Computed values

[r2SCAN+rVV10] h-BN in No. 194, point defect Y_B: distance from the Y atom to its nearest neighbour, N (charge +1) = 2.10 Å, displacement of the Y atom from the lattice site (charge +1) = 1.25 Å, distance from the Y atom to its nearest neighbour, N (charge 0) = 2.08 Å, displacement of the Y atom from the lattice site (charge 0) = 1.07 Å, distance from the Y atom to its nearest neighbour, N (charge -1) = 2.11 Å, displacement of the Y atom from the lattice site (charge -1) = 1.16 Å